Calculated properties

r²SCAN gives SrIr (P63/mmc, No. 194) a hyperbolic window width of 1.46 eV and a mean interband ε″ (800–2500 nm) of 6.3. r²SCAN predicts that YPdGa6 (P4/mmm, No. 123) has a hyperbolic window width of 0.00 eV and a mean interband ε″ (800–2500 nm) of 44. r²SCAN gives Sc5MgAu4 (P4/mmm, No. 123) a hyperbolic window width of 0.00 eV and a mean interband ε″ (800–2500 nm) of 24. r²SCAN gives Zr2TaMn (P4mm, No. 99) a hyperbolic window width of 0.00 eV and a mean interband ε″ (800–2500 nm) of 46. r²SCAN gives SrPt2CuGa (I-4m2, No. 119) a hyperbolic window width of 0.00 eV and a mean interband ε″ (800–2500 nm) of 30. r²SCAN predicts that Ba2Au3Bi (Fmmm, No. 69) has a hyperbolic window width of 0.07 eV and a mean interband ε″ (800–2500 nm) of 19. r²SCAN predicts that Nb3Be2 (P4/mbm) has a hyperbolic window width of 0.00 eV and a mean interband ε″ (800–2500 nm) of 44. r²SCAN gives SrZn4Ga3 (P4/mmm, No. 123) a hyperbolic window width of 0.00 eV and a mean interband ε″ (800–2500 nm) of 33.